1. tetragonal AlInSe₄Zn (space group I4̄, tetragonal): DFT (LDA) calculated band gap 1.4 eV